compound & symmetry & theory & bulk modulus [GPa] & measured \\
\hline
HfTaCuAl3 & R3m & DFT (r2SCAN) & 154 & - \\
hermannroseite (CaCu(PO4)(OH)) & - & DFT (r2SCAN) & 95 & - \\
YBiMg2O6 & R3 & DFT (r2SCAN) & 132 & - \\
CsInF3 & Fm-3m & DFT (r2SCAN) & 38 & - \\
AuGa & Pnma & DFT (r2SCAN) & 101 & - \\
LuSiO2(BO3) & P21/c & DFT (r2SCAN) & 58 & - \\
YSc2Cu6Al3 & C2/m & DFT (r2SCAN) & 112 & - \\
lithium dimolybdate & P-1 & r²SCAN+U+rVV10 & 59 & - \\
Ti2ON2 & P1 & DFT (r2SCAN) & 231 & - \\
ThAl4C4 & I4/m & DFT (r2SCAN) & 172 & - \\
Na3CuAl4O8 & P1 & DFT (r2SCAN) & 99 & - \\
ordered Mg0.5Hg0.5O & R-3m & DFT (r2SCAN) & 107 & - \\
Ca3BiBO3 & P6_3/mmc & DFT (r2SCAN) & 64 & - \\
silver bismuth sulphide & P3_121 & r²SCAN+rVV10 & 37 & - \\
Zn2FeRu(P2O7)2 & P-1 & r²SCAN+rVV10 & 141 & - \\
Ti26Ta3Nb3N32 & R3m & DFT (r2SCAN) & 301 & - \\
La3BeAlO7 & P6_3 & DFT (r2SCAN) & 109 & - \\
BaBe13 & Fm-3c & DFT-PBEsol & 92 & - \\
ScZr3C2NHF & R3m & DFT (r2SCAN) & 160 & - \\
Mg3Co2Mn2O8 & C2/m & r²SCAN+U & 156 & - \\
SrY11Zn2Se10 & P4/nmm & DFT (r2SCAN) & 73 & - \\
Pd11AgSn2Te4 & P4mm & DFT (r2SCAN) & 94 & - \\
CeSn3O8 & P2/c & DFT (r2SCAN) & 169 & - \\
tricopper diborate & I-4 & r²SCAN+U+rVV10 & 59 & - \\
LaInTeO6 & P-31c & DFT (r2SCAN) & 133 & - \\
ilmenite cadmium metatitanate & R-3 & DFT (r2SCAN) & 171 & CdTiO3 (perovskite, Pnma): bulk modulus 212 GPa (adiabatic aggregate value) \\
Heusler ScPd2Sn & - & DFT (r2SCAN) & 138 & - \\
Y3HfN4 & R-3m & DFT (r2SCAN) & 195 & - \\
CdPd2Te6 & C2/m & r²SCAN+rVV10 & 59 & - \\
Rb2HI & R-3m & r²SCAN+rVV10 & 11 & - \\
Sc3Mg12Si & P2_1/m & DFT (r2SCAN) & 45 & - \\
TiCu2Ga7 & I4/mmm & DFT (r2SCAN) & 97 & - \\